| formula | symmetry | system | functional | result |
|---|---|---|---|---|
| NbReS3Se | P3m1 | - | optB86b-vdW | D(E) averaged from about 0.2 eV below to about 0.2 eV above E_F 0.790 states/eV per atom; spin polarization P close to the Fermi level 34.18 %; maximum atom-resolved spin moment 0.568 μ_B |
| Mo2B | I4/mcm | on the lattice of Mn2B | PBEsol | D(E) averaged from about 0.2 eV below to about 0.2 eV above E_F 0.479 states/eV per atom |